Compound  Space group  System  Method  Remark  Result
Mo2AlC  R3m  -  DFT (PBEsol)  without LO-TO splitting  highest optical phonon frequency at Γ 672 cm-1
Nb2CuSn intermetallic  P4/mmm, no. 123  -  PBEsol+SOC  -  average DOS within approximately ±0.4 eV of the Fermi level 0.502 states/eV per atom
ordered Sr2InAu3Sn0.5Ge3.5  I-42m, no. 121  -  DFT (PBEsol)  -  average DOS within approximately ±0.4 eV of the Fermi level 0.291 states/eV per atom; Sr2InAu3Sn4–Sr2InAu3Ge4 mixing energy (P-4m2 endmembers as reference) 1.235 meV/atom
NbWCrMn intermetallic  F-43m, no. 216  -  r2SCAN meta-GGA  -  lattice parameter a 6.056 Å
ordered IrSbSe0.5S0.5  P21, no. 4  -  r2SCAN meta-GGA  -  volume 19.4 Å³/atom
Ca4Co4SiGeN2  C2/m  -  r2SCAN meta-GGA  -  calculated density 4.345 g/cc; average distance from each atom to its closest neighbor 2.084 Å; lattice parameter a 7.121 Å; unit-cell edge length b 8.775 Å; lattice parameter c 7.122 Å; interaxial angle β in the conventional cell 115.7 degrees
Ru2Pt3 intermetallic  R-3m, no. 166  -  r2SCAN meta-GGA  -  average DOS within approximately ±0.2 eV of the Fermi level 1.003 states/eV per atom
Y6AsS5  C2/m, no. 12  -  r²SCAN+SOC  -  heat of formation -2.24 eV/atom
MgIrCuAl intermetallic  F-43m, no. 216  -  r2SCAN meta-GGA  -  lattice parameter a 6.057 Å
Sc2RuBi intermetallic  P4/mmm, no. 123  -  DFT (PBEsol)  doubtful  average DOS within approximately ±0.2 eV of the Fermi level 0.291 states/eV per atom; ⟨vF⟩ 6.439 10⁵ m/s
Pb3S2Se  P21/m  (010) surface, 9.0 Å film  HSE06 hybrid DFT  doubtful: the cells may differ in a second way, such as a distortion that only some of them made, so their differences needn't come from the stated change  theoretical direct band gap 1.429 eV
SiGe3C4  Cm  Sb substituting for Si, 25% Sb  GFN1-xTB (tight binding)  -  theoretical maximum gap around the Fermi energy 1.020 eV; theoretical HOMO-LUMO gap 0.000 eV
In7P2As4Sb  Cm, no. 8  Ga_In defect (site 7 of 7), 1/21 substitution  DFT (PBEsol)  -  theoretical HOMO-LUMO gap 0.000 eV
Ca2PF  Pmmn, no. 59  (010) surface plane, 10.6-Å-thick slab  HSE06 hybrid DFT  -  electron affinity (EA) 1.94 eV
Al2SSe2  Imm2, no. 44  (110) surface plane, 10.8-Å-thick slab  HSE06 hybrid DFT  -  theoretical direct band gap 3.327 eV
GeSi4C2  Cm  neutral Si vacancy (site 4 of 8), 42-atom cell, from the pure elements  r2SCAN meta-GGA  -  energy of formation -0.14 eV
ordered Ba0.5Sr0.5Al2  F-43m, no. 216  Ca_Sr defect, 1/4 substitution  SG4  -  energy of substitution -0.04 eV
Pt2CuGa  P4/mmm  -  WC  -  average DOS within approximately ±0.4 eV of the Fermi level 0.240 states/eV per atom
Pt3Ni4 intermetallic  Immm, no. 71  (010) surface plane, 5.4-Å-thick slab  r2SCAN meta-GGA  -  net spin moment 0.68 μB/atom
Au2In2Bi intermetallic  Cmc21, no. 36  -  PET-MAD-S 1.6 (machine-learned potential)  -  heat of formation -0.13 eV/atom
Hf3Nb3B4 (hafnium niobium boride)  Amm2, no. 38  -  mBEEF  -  volume 13.2 Å³/atom
Ti2NiPd intermetallic  Cmmm, no. 65  -  r2SCAN meta-GGA  -  volume 14.3 Å³/atom
CaMg2S3  Immm  neutral Ca vacancy, 30-atom cell  SCAN+rVV10  doubtful: the moment doesn't fit the electron count, so bands are partly filled on this k-mesh  total spin magnetic moment of the cell 1.37 μ_B; largest on-site spin moment 0.116 μ_B
ordered Mg0.5Zn0.5Hf2  P4/mmm, no. 123  (101) surface plane, 12.2-Å-thick slab  r²SCAN+rVV10  -  specific surface energy 2.13 J/m2
Mn4AlC2As  P-6m2  N substituting for C, 1 in 8  r2SCAN meta-GGA  -  average DOS within approximately ±0.4 eV of the Fermi level 0.430 states/eV per atom; spin polarisation in the vicinity of the Fermi level -19.74 %; total spin magnetic moment of the cell 33.71 μ_B; largest on-site spin moment 2.350 μ_B
HfSSe  P1, no. 1  As_Se defect (site 1 of 5), 1/10 substitution  HISS  doubtful  total spin magnetic moment of the cell 1 μ_B
Hf2Nb2Ti3C7 (hafnium niobium titanium carbide)  R-3m, no. 166  B_C defect (next to 3 Hf and 3 Nb), dopant: B, 4.76%  r2SCAN meta-GGA  -  average DOS within approximately ±0.4 eV of the Fermi level 0.205 states/eV per atom
ordered ZrGe0.5Si0.5O4  P2/m, no. 10  -  r2SCAN meta-GGA  -  theoretical Eg 2.02 eV
Ba2TaO4  I4/mmm  -  HISS  -  theoretical Eg 0.00 eV
Rh3Cu intermetallic  I4/mmm, no. 139  Ag_Cu defect, dopant: Ag, 25%  vdW-DF3-opt2  -  average DOS within approximately ±0.4 eV of the Fermi level 1.518 states/eV per atom
ordered LaPd2In0.5Al0.5  P-3m1, no. 164  Sn_In defect, 1/4 substitution  r2SCAN meta-GGA  -  average DOS within approximately ±0.4 eV of the Fermi level 0.532 states/eV per atom
B2 TiCo  Pm-3m, no. 221  -  r²SCAN+rVV10  -  average DOS within approximately ±0.4 eV of the Fermi level 0.637 states/eV per atom; spin polarisation in the vicinity of the Fermi level 63.60 %; largest on-site spin moment 1.393 μ_B